Simulation summary

Compound, Space group, Case, Functional, Density of states within about 0.2 eV of the Fermi energy [states/eV per atom], Fermi-surface average of vF [10⁵ m/s]
CoS, "P6₃/mmc, #194", at 7.5 GPa, DFT-LDA, 0.716, 3.396